Task: estimate the PBEsol result for the band of the torsion of OH bonded to Si (one mode per cell) at the reacting site after the step B-O-H* + HfCl4 → B-O-HfCl3* + HCl (earlier: BCl3 binds at O-H and loses Cl as HCl, then H2O replaces the grafted group's Cl with OH, releasing HCl (twice)) on α-cristobalite SiO$_2$(101) slab bearing 4.9 single silanols (≡Si-OH) per square nanometer of surface (cell area 1.6 nm²) (remark: not checked against measurements; the product may have lower forms).
Answer: infrared intensity (per cell, field normal to the surface) 13 km/mol